When interstitial H in amorphous In-Hf-Zn oxide (In:Hf:Zn = 3:1:2) (mean over O sites bonded to 3 In + 1 Zn) is calculated with r²SCAN (remark: a learned potential made the glass; not checked against measurements), the site energy relative to the O-site mean in charge state +1 is -0.04 eV.